Simulation summary

Compound, Symmetry, Method, Result
MgCr2Sb2(PO4)4, P-1, r2SCAN+U, single-crystal elastic constant C45 5.6 GPa; single-crystal elastic constant C46 -5.4 GPa; single-crystal elastic constant C56 -4.8 GPa
BaAg2GeSe4, I222, r2SCAN+rVV10 shifted to the HSE06 gap, "refractive index n along [100] at λ = 589 nm 3.00; refractive index along the b axis at 589 nm 3.00; n (E ∥ c, λ = 589 nm) 2.75"
Cu2Fe5O24P6, P-1, r2SCAN+U, compression modulus 121 GPa
Ba2SrNbO6, C2/m, DFT-r2SCAN, unsigned quadrupole coupling constant (QCC) of Sr 28.5 MHz; maximum strontium nuclear quadrupole resonance (NQR) frequency 4.74 MHz; electric field gradient Vzz at Nb -1.47 ×10²¹ V/m²; Nb quadrupolar asymmetry parameter ηQ 0.56; unsigned quadrupole coupling constant (QCC) of Nb 11.4 MHz; maximum niobium nuclear quadrupole resonance (NQR) frequency 1.84 MHz
Cs2CePa2Se6, C2/m, r2SCAN+rVV10, local magnetic moment on Ce 1.07 Bohr magnetons; local magnetic moment on Pa 1.22 Bohr magnetons
AsPtTh, P3m1, DFT-r2SCAN, unsigned quadrupole coupling constant (QCC) of As 75.7 MHz; maximum arsenic nuclear quadrupole resonance (NQR) frequency 37.8 MHz
PtSSe2Y4, P2/m, DFT-r2SCAN, average Bader volume of Y 15.6 Å^3; average Bader volume of Pt 34.8 Å^3; average Bader volume of Se 32.2 Å^3; average Bader volume of S 28.3 Å^3
I12RuY7, R-3, DFT-HSE06, largest unsigned sphere-projected magnetic moment among ruthenium sites 0.11 Bohr magnetons
Al2B2Na2O7, P-31c, DFT-r2SCAN, ab-plane hole mass 21 mₑ; mh* along c 4.1 mₑ
NiSr2, C2/m, r2SCAN+rVV10, DOS at EF 0.57 per eV per atom
FeRuSi2, Pmma, DFT-r2SCAN, mean atomic volume 11.3 A^3/atom
C8H12N2O6, P2_1/c, r2SCAN with spin–orbit coupling, SOC-induced valence-band spin splitting 0.00 meV; valence-band spin-splitting coefficient α 0.00 eV Å; spin splitting of the conduction band 0.00 meV; spin-splitting parameter α of the conduction band 0.00 eV Å
CuF11NaZr2, P-1, DFT-r2SCAN, m*h (∥ [110]) 8.8 mₑ
GeNb2V3, P6_3/mmc, DFT-r2SCAN, DOS at EF 0.95 per eV per atom
SnH6C2OSF2, P-1, r2SCAN+rVV10, hole effective mass at 11° from the c axis 1.8 mₑ; hole effective mass mh* at 10° from [100] 4.0 mₑ; hole effective mass at 8° from the normal to the ac plane 8.2 mₑ
C10H18CaCl2F2N2O4, P2_1, r2SCAN+rVV10, me*[100] 4.2 mₑ; electron effective mass along b 27 mₑ
TiRuPtCu, Pmmm, DFT-r2SCAN, Re(ε) at 633 nm 14; Im(ε) at 633 nm 45
Sr2PdHfO6, P21/c, DFT-HSE06, computed band-gap energy 3.06 eV
C4H14F2N2O10P2U2, P-1, r2SCAN+rVV10, computed lowest direct bandgap including spin-orbit interaction 2.48 eV
C8H8N6O12, P-1, r2SCAN+rVV10, nearest-neighbour C–H distance 1.09 angstrom; nearest-neighbour C–O distance 1.20 angstrom; nearest-neighbour O–N distance 1.20 angstrom; nearest-neighbour C–N distance 1.27 angstrom; N–N nearest-neighbor distance 1.38 angstrom; C–C nearest-neighbor distance 1.48 angstrom
ErNiSn, Pnma, DFT-r2SCAN, unscreened plasma frequency 3.63 eV; root-mean-square Fermi velocity 4.49 ×10⁵ m/s; figure of merit ρ0λ 17.6 ×10⁻¹⁶ Ω m²; minimum plasma energy ħω_p 3.24 eV; maximum plasma energy ħω_p 4.31 eV; ρ × λ (best axis) 12.2 ×10⁻¹⁶ Ω m²
Li2Cr2O7·2H2O, Cc, DFT-r2SCAN, electron effective mass at 5° from [101] 8.1 mₑ
S3Se2SnY6, C2/m, DFT-r2SCAN, imaginary part of the interband dielectric function at 3 eV 6.1; imaginary part of the interband dielectric function at 5 eV 5.1
Sc5Te2, Cmcm, DFT-r2SCAN, net magnetization 0.16 Bohr magnetons per atom